First-principles data

Within ωB97M-V//ωB97X-D3(BJ), the gas-phase ion-pair formation e⁻ + BMe2(SMe) → BMe(SMe)⁺ + CH3⁻ + e⁻ (remark: not checked against measurements) is found to have a thermochemical threshold at 0 K of 10.57 eV.
BaTiO3 (space group P4mm) (tetragonal perovskite structure) was studied in r2SCAN (remark: in r2SCAN the structure is unstable, or nearly so, even before it's strained), where its cell length a equals 3.971 angstrom and its lattice constant c equals 4.118 angstrom.
Within r2SCAN-D4//ωB97X-D3(BJ), the gas-phase dissociation NiCp → Ni + Cp (remark: not checked against measurements; an electronic state is unsure) is found to have a bond dissociation energy at 0 K of 2.75 eV.
Within TASK, a Si vacancy near the interface of SiO2 on 4H-SiC(11-20) (at a depth of 5.3 Å in the 4H-SiC from interface 2, site bound to 4 C) (remark: one site in one model; the same calculation in HSE06 missed its lab check) is found to have an effective U for charge state -2 of 0.57 eV and an effective U for charge state -3 of 0.46 eV.
Within r2SCAN+rVV10, an N atom (in C2H9N2Si; bonded to H, N and Si) of the adsorbed product of the step O-SiMe2(NMe2)* + N2H4 → O-SiMe2(NHNH2)* + HNMe2 (earlier: SiMe2(NMe2)2 binds at O-H and loses NMe2 as HNMe2) on α-cristobalite SiO2(101) with 4.9 single silanols per nm² (coverage 0.61 per nm²) (remark: the product may have lower forms) is found to have a N–H bond length of 1.01 angstrom, a d_N-N of 1.43 angstrom, a N–Si bond length of 1.73 angstrom and a height above the topmost non-hydrogen atom of the adsorbate-free surface of 2.2 angstrom.
the gas-phase dissociation MoCl4(OH)⁻ → MoCl3(OH) + Cl⁻ was studied in ωB97M-V//ωB97X-D3(BJ) (remark: not checked against measurements), where its energy of dissociation at 0 K equals 2.65 eV.
NMe3 adsorbed on Si(100)-(2×1), with one OH and one H on each dimer, and every OH on the same side of the row (coverage 0.85 per nm², intact) was studied in r2SCAN+rVV10 (remark: not checked against measurements), where its electronic adsorption energy ΔE_ads, exothermic negative equals -0.75 eV.
Within B3LYP-D4/C-PCM, the second transition state in the aqueous cleavage of the Si-N bond of Si(OH)3-NH2 (a cluster model of silicon nitride) by water (3 further explicit waters, in pure water, associative path; at this point: Si-N breaks) is found to have a distance between the central Si and the leaving N of 2.503 angstrom and a magnitude of the imaginary vibrational frequency of 157 cm^-1.
An O atom (bonded to 3 In and 1 Zn; 2.77 Å from the defect) at an O vacancy holding two H (charge 0; as two H on metals; the missing O was bonded to 2 In and 2 Zn; nearest metals Zn at 1.9 Å, In at 2.2 Å, Zn at 2.5 Å, In at 2.5 Å and Zn at 3.0 Å) in non-crystalline In–Ga–Zn oxide with [In]:[Ga]:[Zn] = 3:1:1 was studied in r2SCAN (remark: such values missed their lab check; a learned potential made the glass), where its C_Q(¹⁷O) equals 2.20 MHz and its EFG asymmetry parameter η equals 0.60.
An O atom (bonded to 2 In and 1 Ga; 3.77 Å from the defect) at an O vacancy holding one H (charge +1; as H on metal; the missing O was bonded to 1 In, 1 Ga and 1 Zn; nearest metals Ga at 2.0 Å, In at 2.3 Å, Zn at 2.5 Å, Ga at 2.8 Å and Ga at 3.2 Å) in amorphous InGaZnO4 was studied in HSE06 on r2SCAN geometries (remark: such values missed their lab check; a learned potential made the glass; the sign means little, as η is near 1), where its C_Q(¹⁷O) equals -4.89 MHz.
An ordered monolayer of the thiol C18H38S (R-SH → RS* + ½ H2, R = octadecyl) on unmodified molybdenum (110) (molecules packed at 4.09 per nm², 2 to a cell) was studied in optB88-vdW on rev-vdW-DF2 geometries (remark: not checked against measurements), where its reaction energy per molecule relative to the uncoated surface and gas-phase molecules (negative = favorable) equals -4.47 eV.
gaseous AlMe(OMe)2 was studied in PBE0-D3(BJ), where its Al-C bond distance, center to ligand equals 1.937 angstrom, its Al-O bond distance, center to ligand equals 1.690 angstrom, its intrinsic atomic orbital partial charge on the central aluminum equals 1.38 e and its q(Al) of the central atom from Bader analysis equals 2.43 e.
rock salt AlN with Be on 4.17% of the cation sites and O on 4.17% of the anion sites (stress-free, one quasi-random Al46Be2N46O2 cell) was studied in r2SCAN (remark: not checked against measurements), where its cell length a equals 4.032 angstrom.
The reaction CH3* + H* → CH4(g) (recombinative desorption) at the two atoms of one dimer (Si-CH3 and Ge-H) on hydrogen-passivated (2×1) reconstruction of the silicon (001) surface, outside the reaction site (2.36 nm² surface cell) was studied in ωB97M-V//r2SCAN+rVV10 with a CCSD(T) cluster correction (remark: not checked against measurements; other bonds change too; the surface rearranged as it relaxed), where its reaction energy to the separated products equals 1.69 eV, its E_rxn, adsorbed final state, no desorption equals 1.51 eV and its energy cost of desorbing the gaseous product from the surface equals 0.18 eV.
Within r2SCAN+rVV10, a Pca2_1 HfO2 (011) slab in vacuum (4 cation layers) (3 adsorbed H2O per face in a 37 Å² cell, negative face given 1 H⁺ taken from the positive face, polar direction c) (remark: not checked against measurements; some molecules are loosely bound and turn easily; sensitive to the arrangement of H) is found to have a vacuum level on the side the polarization points toward minus that on the opposite side of -0.14 eV and an IE shift vs. bare film (from bulk Ev, avg. of both faces) of 0.05 eV.
the first intermediate for Ge-O bond breaking with aqueous HF2⁻ as the etching species (GeO2 represented by the Ge(OH)3-OGeH3 cluster) (3 further explicit waters, etchant at 1 mol/L, associative path; at this point: adduct) was studied in ωB97M-V/SMD//B3LYP-D4, where its WBI of the Ge–O bond to the leaving group equals 0.56, its charge of the central Ge in Knizia's intrinsic atomic orbital scheme equals 1.75 e, its intrinsic atomic orbital (IAO) charge of the departing oxygen equals -0.88 e and its Wiberg bond index (WBI) for the new Ge-F bond equals 0.43.